DFT results

crystal & space group & system & functional & theoretical largest energy gap near the Fermi level [eV] & theoretical E$_{gap}$ (HOMO-LUMO) [eV] \\
\hline
Cu2CdSnS3Se & Cm & neutral S interstitial, 32-atom cell & AK13 & 0.637 & 0.637 \\